Calculated properties

Task: estimate the PBEsol result for the (110) surface of CrRuCuIn in P4mm (4.5 Å film) (remark: not the ground state; doubtful: the cells may differ in a second way, such as a distortion that only some of them made, so their differences needn't come from the stated change).
Answer: D(E) averaged from about 0.2 eV below to about 0.2 eV above EF 0.865 states/eV per atom, DOS spin polarization near EF 25.55 % and highest spin magnetic moment among all atomic sites 2.469 μB